Calculated properties

We ran PET-OMat-S (machine-learned potential) on ordered Zr2Al0.5In0.5 in Cm and found that its Voigt–Reuss–Hill shear modulus is 49.92 GPa, its Young's modulus E in the Hill approximation is 128.1 GPa, its highest zone-center phonon frequency of the computed cell is 285.7 cm^-1, its energy per atom referenced to the P-6m2 atomic arrangement is -6.635 meV atom⁻¹, its Poisson's ratio from the Hill-averaged bulk and shear moduli is 0.283 and its aggregate compressional wave velocity VP is 5.040 km/s.
We ran PET-OMat-S (machine-learned potential) on ordered Cd0.75Hg0.25S0.75Se0.25 in Amm2 and found that its Voigt–Reuss–Hill shear modulus is 16.12 GPa, its Young's modulus E in the Hill approximation is 43.62 GPa, its Poisson's ratio from the Hill-averaged bulk and shear moduli is 0.353, its aggregate compressional wave velocity VP is 3.618 km/s, its shear sound speed (polycrystalline) is 1.723 km/s and its elastic-constant Debye temperature TD is 191.7 K.
We ran PBEsol on Ir7Pb in Fm-3m and found that its Voigt–Reuss–Hill shear modulus is 173.6 GPa, its Young's modulus E in the Hill approximation is 442.0 GPa, its elastic modulus C11 is 500.0 GPa, its elastic modulus C12 is 236.3 GPa, its elastic modulus C44 is 208.8 GPa and its Poisson's ratio from the Hill-averaged bulk and shear moduli is 0.273.
We ran SevenNet-l3i5 (machine-learned potential) on Hf3Si2 in P4/mbm and found that its Voigt–Reuss–Hill shear modulus is 68.12 GPa, its Young's modulus E in the Hill approximation is 175.9 GPa, its elastic modulus C11 is 232.3 GPa, its elastic modulus C12 is 103.7 GPa, its elastic modulus C13 is 101.1 GPa and its elastic modulus C33 is 192.3 GPa.